Simulation summary

HfF4* + SiCl3* → HfF3* + SiCl3F* on the Si-terminated HfSi(210) surface, Miller indices referred to axes b < c < a | r2SCAN+rVV10//rev-vdW-DF2 (remark: the same calculation in rev-vdW-DF2 missed its lab check; further bonds break past the saddle; the top lies below the separated reactants or products) | E_a relative to separately adsorbed reactants: 1.45 eV
surface reaction H2* + Cl* → HCl* + H* on the Si/Ti-terminated Ti5Si3(0001) surface | rev-vdW-DF2 (remark: this method missed its lab check; the program warned about an electronic state; only an estimate, as no saddle converged) | E_a relative to separately adsorbed reactants: 1.59 eV
step IrCl3* + Si* → IrCl2* + SiCl* on Ir(111) with a preadsorbed Si coverage of 7.8 nm⁻², in-plane cell area 1.03 nm² | r2SCAN+rVV10//rev-vdW-DF2 (remark: the same calculation in rev-vdW-DF2 missed its lab check on clean surfaces' barriers; the surface itself rearranges; a pose with a barely broken bond is lower; an adsorbed state may be short-lived; it may split as it lands; only an estimate, as no saddle converged; the top lies below the separated reactants or products) | E_a relative to separately adsorbed reactants: -0.04 eV
CH3C(O)2CHC(CH2)O* + O* -> CH3C(O)2CC(CH2)O* + OH* on Mo (111) | RPBE//rev-vdW-DF2 | E_a relative to separately adsorbed reactants: 1.64 eV
chlorine-assisted activation H2* + Cl* → HCl* + H* on Rh(211) precovered with 5.6 Cl per nm², in-plane cell area 1.07 nm² | r2SCAN+rVV10//rev-vdW-DF2 (remark: the same calculation in rev-vdW-DF2 missed its lab check on clean surfaces' barriers; the slab's lower magnetic state isn't used) | E_a relative to separately adsorbed reactants: 1.02 eV | activation energy of the reverse reaction from the separately adsorbed products: 0.89 eV
surface step ZrBr4* + SiI3* → ZrBr3* + SiBrI3* at the Si-terminated (021) surface of ZrSi2 (axes c < a < b) | RPBE//rev-vdW-DF2 (remark: only an estimate, as no saddle converged; the top lies below the separated reactants or products) | E_a relative to separately adsorbed reactants: 0.39 eV
surface reaction of adsorbed Si2H6 with adsorbed I, giving adsorbed SiH3SiH2 and HI, on Si-terminated tetragonal MoSi2(112) carrying 5.6 pre-adsorbed I per nm², in-plane cell area 1.24 nm² | optB88-vdW//rev-vdW-DF2 (remark: the same calculation in rev-vdW-DF2 missed its lab check on clean surfaces' barriers; the surface itself rearranges; the layer rearranges into a higher form than its reference, and a lower one may exist; the search may have missed a lower arrangement of the layer) | E_a relative to separately adsorbed reactants: 1.52 eV | activation energy of the reverse reaction from the separately adsorbed products: 0.95 eV | E_TS(covered) − E_TS(clean), both relative to the gas phase: 1.41 eV
Al(N(CH3)2)3* + NiCl2* → Al(N(CH3)2)3Cl* + NiCl* on the Al-terminated NiAl(100) surface | RPBE//rev-vdW-DF2 (remark: close to its periodic image, so may depend on the cell's size) | E_a relative to separately adsorbed reactants: 1.15 eV
the reaction ZrCl4* + AlI2* → AlClI2* + ZrCl3* on Al-terminated D023-ZrAl3(110) | r2SCAN+rVV10//rev-vdW-DF2 (remark: the same calculation in rev-vdW-DF2 missed its lab check; close to its periodic image, so may depend on the cell's size) | E_a relative to separately adsorbed reactants: 1.22 eV
Langmuir–Hinshelwood step Co(tmeda)Cl2* + Si* → Co(tmeda)Cl* + SiCl* on Co(0001), tmeda: tetramethylethylenediamine | r2SCAN+rVV10//rev-vdW-DF2 (remark: the same calculation in rev-vdW-DF2 missed its lab check; a bond is so stretched that an adsorbate may be little more than its pieces; close to its periodic image, so may depend on the cell's size; only an estimate, as no saddle converged; further bonds break past the saddle) | E_a relative to separately adsorbed reactants: 0.67 eV
surface step RuCl(CO)3* + AlH3Cl* → RuHCl(CO)3* + AlH2Cl* on the Al/Ru-terminated (110) face of RuAl | rev-vdW-DF2 (remark: this method missed its lab check; further bonds break past the saddle) | E_a relative to separately adsorbed reactants: 0.70 eV
CH3C(N)NCH2O* + O* -> CH3C(N)NCHO* + OH* on Cu (111) | rev-vdW-DF2 (remark: this method missed its lab check) | E_a relative to separately adsorbed reactants: 0.86 eV